Simulation summary

Task: estimate the r2SCAN+rVV10 result for the (100) surface of VCoNi2Si5 [Imm2] (3.8 Å film).
Answer: electron affinity 4.58 eV

Task: estimate the HSE12s result for the (010) surface plane of InGaNAs [Cm, no. 8] (9.2 Å thick film) (remark: doubtful: this k-mesh is coarse for a metal).
Answer: electron affinity 4.45 eV